Calculated properties

Formula	Symmetry	System	Method	Remark	Result
PoBiBr	P3m1	-	HSE06+D3	-	lattice constant a 4.345 Å; lattice constant c 6.583 Å; density 7.680 g/cm³; mean distance to the nearest neighbour 3.098 Å; shortest distance from Bi to its first shell of neighbours 3.082 Å; longest distance from Bi to its first shell of neighbours 3.130 Å
Ti3MoAl2	#123	at 8 GPa	DFT-r2SCAN	-	density of states within about 0.2 eV of the Fermi level 0.602 states/eV per atom
CrCo4Al3	#123	-	DFT (LDA)	-	volume 11 Å³ per atom
Mo4AuGeC2	#187	-2.4% uniaxial strain along [11-20]	DFT-HSE06	-	density of states within about 0.2 eV of the Fermi level 0.403 states/eV per atom; energy relative to the unstrained cell 6.868 meV/atom; uniaxial stress, positive in tension -6.983 GPa
Co7Pt	#225	+3% biaxial strain in the (001) plane	DFT-PBEsol	doubtful	energy relative to the unstrained cell 16.77 meV/atom
AlB4N5	#82	+1.5% uniaxial strain along [001]	GFN1-xTB (tight binding)	-	hole mass (harmonic mean over directions) 0.917 m_e; energy relative to the unstrained cell 2.133 meV/atom; uniaxial stress, positive in tension 6.535 GPa
In4AlN4Sb	#160	-1% biaxial strain in the (0001) plane	DFT-r2SCAN	-	density of states within about 0.2 eV of the Fermi level 0.139 states/eV per atom; energy relative to the unstrained cell 2.602 meV/atom; mean in-plane stress, positive in tension -2.302 GPa
Sn2CuTe2F2	P-4m2	-	DFT (LDA)	-	calculated band gap 0.0 eV
C13H10N4O5	C2	+3% biaxial strain in the (010) plane, other dimensions held	r2SCAN+D3(BJ)-ATM	doubtful	hole mass (harmonic mean over directions) 5.635 m_e
Ag4Co	Ibam	+1.5% uniaxial strain along [100], other dimensions held	DFT-PBEsol	-	density of states within about 0.2 eV of the Fermi level 0.725 states/eV per atom; spin polarisation near the Fermi level -59.56 %; largest spin moment on one atom 1.669 μB; energy relative to the unstrained cell 1.473 meV/atom; uniaxial stress, positive in tension 1.883 GPa
Mn2Al	#139	+1% biaxial strain in the (110) plane	DFT-PBEsol	-	volume 11 Å³ per atom
Cu2ScAlO4	R-3m	-	DFT-PBEsol	-	mean electron mass 0.65 electron masses
BAl3P3As	#156	-	PBEsol+D3(BJ)	-	calculated smallest direct gap 0.410 eV
Zr3NbAl2C2	P3m1	-	MS0	-	calculated band gap 0.0 eV
CSe2	#64	-	DFT (LDA)	-	mean electron mass 0.78 electron masses
CoTiVO4	#8	-	DFT-PBEsol	-	volume 10 Å³ per atom